Calculated properties

Compound; Symmetry; System; Theory; Remark; Result
Sc3SnN2; P6_3/mmc; C(N) defect, 1/12 substitution; r2SCAN; -; substitutional energy 2.46 eV
MgLa3Al; Cmcm; -; PET-OMat-S (machine-learned potential); -; compression modulus 33 GPa
(001) Pd6CuAl2 surface; Fmmm; t_film = 6.1 Å; PBEsol; -; calculated band-gap energy 0.00 eV
RhAg2In; P4/mmm; V(Rh) (q = 0) defect, 32-atom simulation cell; r2SCAN; -; D(E) averaged from about 0.4 eV below to about 0.4 eV above E_F 0.303 states/eV per atom
BaAu2; I41/amd; (110) surface, 4.7 Å film; r2SCAN; -; surface energy per unit area 0.54 J m-2
IrSnTe4; C2/m; (010) surface, 8.2 Å film; PBEsol; -; E_vac − E_F 4.73 eV
Y3CuGa2Al3; P31m; V(Al) (q = 0) defect, 27-atom simulation cell; PBEsol; -; D(E) averaged from about 0.4 eV below to about 0.4 eV above E_F 0.398 states/eV per atom
La6AgAuO12; C2/m; -; HSE06; -; calculated band-gap energy 2.53 eV
Sr2Au3Sn4Ge; C222; Cu substituting for Au (5-fold site), 1 in 9; HSE06; -; substitutional energy 0.52 eV
(11-20) GaAl2N2P surface; P3m1; t_film = 10.0 Å; LDA; -; EA 4.44 eV
MgFe2; Fd-3m; Pb substituting for Mg, 1 in 8; r2SCAN; doubtful; substitutional energy 0.25 eV
HfTiV2Se8; C2/m; two-dimensional crystal, layer count 2; HSE06+D3(BJ); doubtful: this k-mesh is coarse for a metal; E_vac − E_F 5.93 eV
Mg5Zn4; I4/mmm; In substituting for Zn, 1 in 12; PBEsol; -; D(E) averaged from about 0.4 eV below to about 0.4 eV above E_F 0.351 states/eV per atom
Fe5Ge; P-3m1; V(Fe) (q = 0) defect (next to 11 Fe and 3 Ge), 36-atom simulation cell; r2SCAN; -; "mean radial displacement of the defect's first coordination shell (positive outward) -0.032 Å; largest atomic shift in the host crystal 0.143 Å"
BaSrSi; F-43m; -; PBEsol; -; mean atomic volume 38.5 Å^3/atom
Ta5Co; Cmmm; (100) surface, 9.1 Å film; HSE12; doubtful: it includes the strain energy of another functional's geometry; surface energy per unit area 2.51 J m-2